Simulation summary

Crystal, Space group, Functional, Remark, Mixing enthalpy with respect to I4/mmm Cs2MnF2Cl4 and I4/mmm K2MnF2Cl4 [meV atom⁻¹]
tetragonal CsKMnF2Cl4, I-4m2, rMS-RPBEl, doubtful: the cell and its end members may not have kept one structure, 8.818